DFT results

1. adsorbed CH3C on Ir(111): rev-vdW-DF2 closest C(ads)–Ir(surf) contact 2.02 Å, C-C bond length of the adsorbed species 1.49 Å, carbon–hydrogen bond length in the adsorbate 1.10 Å